Task: estimate the LAK on r2SCAN geometries result for an H atom (of a hydroxyl; nearest O at 0.982 and 1.84 Å; its O has Ga at 1.92 Å (which has 4 O), In at 2.21 Å (6 O), Zn at 2.29 Å (5 O)) at interstitial H (charge +1; as a hydroxyl; nearest metals Zn at 2.2 Å, Ga at 2.3 Å, In at 2.4 Å, In at 2.6 Å and Zn at 2.7 Å) in InGaZnO4 in the amorphous state (remark: such values missed their lab check, which had only other elements; a learned potential made the glass).
Answer: quadrupole coupling C_Q of ²H 0.237 MHz and field-gradient asymmetry η 0.07